{"compound": "CaLaRu2O6", "space_group": "Fm-3m", "method": "DFT-PBE", "formation enthalpy [eV per atom]": -1.82}
{"compound": "Ni5CuSn6", "space_group": "P-3m1", "method": "DFT-r2SCAN", "formation enthalpy [eV per atom]": -0.17}
{"compound": "AlGaN2", "space_group": "P4/mmm", "method": "DFT-r2SCAN", "formation enthalpy [eV per atom]": -0.79}
{"compound": "SnMo3Se2Te6", "space_group": "Cm", "method": "DFT (LDA)", "remark": "doubtful: it includes the strain energy of another functional's geometry", "formation enthalpy [eV per atom]": -0.18}